MACE-MPA-0 (machine-learned potential) predicts that Fe3Pt2Ni5 [P2/m] has a formation energy from the elements of -0.07 eV atom⁻¹.
LDA gives a neutral Pt monovacancy (V$_{Pt}$) in RhPtPdSn [Pmmm] (supercell size: 32 atoms) a mean density of states in a window of roughly ±0.4 eV centred on E$_F$ of 0.805 states/eV per atom.
rMS-RPBEl gives the (001) surface of La2NTe [P4/nmm] (9.3 Å film) (remark: doubtful: it includes the strain energy of another functional's geometry) a γ$_{surf}$ of 0.25 J/m^2.
r2SCAN+D3(BJ) predicts that a sheet of GeBiTe3 [P-31m] (4 layers) has a mean nearest-neighbour distance of 2.668 Å, a thickness d from the bottommost to the topmost atom of 25.90 Å and an average interlayer spacing of 7.293 Å.